Simulation summary

Q: What does r2SCAN+rVV10 give for a-B₁₅.₆Al₁₀.₄Si₈.₂P₃O₆₂.₈ (remark: a learned potential made the glass)?
A: The density is 2.183 g/cm³, the Young's modulus is 52.1 GPa, the mean coordination of the cations is 3.65, the mean bond length is 1.568 Å and the formation energy is -2.78 eV/atom.

Task: estimate the r2SCAN with HSE06's shift result for glassy zirconium silicon oxynitride (Si/(Zr+Si) = 0.33, N/(N+O) = 0.22) (remark: a learned potential made the glass).
Answer: calculated Tauc gap 3.98 eV and refractive index at 633 nm 2.122

Task: estimate the r2SCAN with HSE06's shift result for glassy Si0.87Ca0.13O1.87 (remark: a learned potential made the glass).
Answer: calculated Tauc gap 7.07 eV and refractive index at 633 nm 1.503

Task: estimate the r2SCAN+rVV10 result for glassy Nb0.9Al0.1O2.4 (remark: a learned potential made the glass).
Answer: mean coordination of the cations 5.42, mean bond length 1.935 Å and formation energy -2.86 eV/atom

Q: What does r2SCAN+rVV10 give for glassy Hf0.57Ti0.23W0.2O2.2 (remark: a learned potential made the glass)?
A: The density is 7.345 g/cm³, the Young's modulus is 99.1 GPa, the mean coordination of the cations is 5.85, the mean bond length is 2.017 Å and the formation energy is -3.24 eV/atom.

Task: estimate the r²SCAN result for glassy silicon aluminum oxynitride (Al/(Si+Al) = 0.05, N/(N+O) = 0.83) (remark: a learned potential made the glass).
Answer: static dielectric constant 8.10

Q: What does r²SCAN give for glassy Al0.49La0.36Y0.15O1.5 (remark: a learned potential made the glass)?
A: The static dielectric constant is 16.1.

Task: estimate the HSE result for glassy silicon lanthanum titanium oxynitride (La/(Si+La+Ti) = 0.25, Ti/(Si+La+Ti) = 0.06, N/(N+O) = 0.4) (remark: a learned potential made the glass).
Answer: calculated gap with tail states 3.55 eV

Task: estimate the r2SCAN+rVV10 result for glassy silicon-carbon-hydrogen (20 at.% Si, 63 at.% C and 17 at.% H, 2.413 g/cm3) (remark: a learned potential made the glass).
Answer: Young's modulus 210 GPa, mean coordination 3.55, mean bond length 1.714 Å, formation energy 0.369 eV/atom and pressure 3.7 GPa

Q: What does r²SCAN give for glassy Ga0.4In0.31Zr0.29O1.65 (remark: a learned potential made the glass)?
A: The static dielectric constant is 15.6.

Task: estimate the r2SCAN+rVV10 result for glassy In0.42Sn0.27Ge0.18Si0.13O1.79 (remark: a learned potential made the glass).
Answer: density 5.868 g/cm³, Young's modulus 102 GPa, mean coordination of the cations 5.33, mean bond length 2.025 Å and formation energy -1.92 eV/atom

Q: What does r2SCAN+rVV10 give for glassy In0.54Sn0.31Zr0.15O1.73 (remark: a learned potential made the glass)?
A: The density is 6.537 g/cm³, the Young's modulus is 112 GPa, the mean coordination of the cations is 5.85, the mean bond length is 2.126 Å and the formation energy is -2.08 eV/atom.

Task: estimate the r2SCAN+rVV10 result for amorphous Hf50La38Al12 oxide (remark: a learned potential made the glass).
Answer: density 7.533 g/cm³, Young's modulus 114 GPa, mean coordination of the cations 6.30, mean bond length 2.244 Å and formation energy -3.71 eV/atom

Task: estimate the r2SCAN with HSE06's shift result for glassy In0.61Ge0.25Zr0.14O1.7 (remark: a learned potential made the glass).
Answer: refractive index at 633 nm 2.029

Q: What does r2SCAN with HSE06's shift give for glassy Ge0.32As0.05Se0.63 (remark: a learned potential made the glass; this method failed a lab check: Tauc gap, between like materials)?
A: The calculated Tauc gap is 1.60 eV.

Task: estimate the r²SCAN result for glassy Al0.49Si0.28Hf0.23O1.75 (remark: a learned potential made the glass).
Answer: static dielectric constant 8.90

Q: What does r²SCAN give for glassy Si0.53P0.21Zn0.19La0.07O1.88 (remark: a learned potential made the glass)?
A: The static dielectric constant is 6.18.

Q: What does r²SCAN give for amorphous Ta56Al34Hf10 oxide (remark: a learned potential made the glass)?
A: The static dielectric constant is 13.9.

Task: estimate the r2SCAN+rVV10 result for glassy aluminum lanthanum oxynitride (La/(Al+La) = 0.21, N/(N+O) = 0.2) (remark: a learned potential made the glass).
Answer: density 4.083 g/cm³, Young's modulus 136 GPa, mean coordination of the cations 4.86, mean bond length 2.039 Å and formation energy -2.92 eV/atom

Q: What does r²SCAN give for glassy Ga0.38Zn0.34Ge0.28O1.47 (remark: a learned potential made the glass)?
A: The static dielectric constant is 10.7.

Q: What does r2SCAN with HSE06's shift give for glassy Ge0.15Sb0.22Se0.63 (remark: a learned potential made the glass)?
A: The refractive index at 1550 nm is 2.772.

Q: What does r2SCAN with HSE06's shift give for glassy Ge0.1Si0.05S0.85 (remark: a learned potential made the glass; this method failed a lab check: Tauc gap, between like materials)?
A: The calculated Tauc gap is 2.39 eV.

Task: estimate the r²SCAN result for glassy Hf0.51Zr0.29Lu0.12Ti0.08O1.94 (remark: a learned potential made the glass).
Answer: static dielectric constant 19.8

Task: estimate the r2SCAN+rVV10 result for glassy Ge0.39Sb0.12Se0.27S0.22 (remark: a learned potential made the glass).
Answer: density 4.495 g/cm³, Young's modulus 30.7 GPa, mean coordination 2.92, mean bond length 2.468 Å and formation energy -0.140 eV/atom

Task: estimate the r²SCAN result for glassy Sn0.55In0.19Zr0.18Al0.08O1.86 (remark: a learned potential made the glass).
Answer: static dielectric constant 15.1

Task: estimate the r2SCAN+rVV10 result for glassy Si0.49B0.21Na0.15Ti0.15O1.67 (remark: a learned potential made the glass).
Answer: density 2.477 g/cm³, Young's modulus 57.9 GPa, mean coordination of the cations 4.27, mean bond length 1.803 Å and formation energy -2.87 eV/atom

Q: What does r2SCAN with HSE06's shift give for glassy In0.38Sn0.38Mg0.24O1.57 (remark: a learned potential made the glass)?
A: The refractive index at 633 nm is 2.019.

Q: What does r2SCAN with HSE06's shift give for glassy Ba0.4Hf0.3Zr0.3O1.6 (remark: a learned potential made the glass)?
A: The calculated Tauc gap is 5.26 eV and the refractive index at 633 nm is 1.955.

Q: What does r²SCAN give for glassy Nb0.28W0.22Te0.5O2.36 (remark: a learned potential made the glass)?
A: The static dielectric constant is 23.3.

Q: What does r²SCAN give for amorphous Zr36Hf26Nb23Y15 oxide (remark: a learned potential made the glass)?
A: The static dielectric constant is 22.6.

Task: estimate the r2SCAN with HSE06's shift result for amorphous Sb51S49 (remark: a learned potential made the glass).
Answer: refractive index at 1550 nm 3.398

Q: What does r2SCAN with HSE06's shift give for glassy Ge0.13As0.4Te0.08Se0.39 (remark: a learned potential made the glass; this method failed a lab check: Tauc gap, between like materials)?
A: The calculated Tauc gap is 1.07 eV.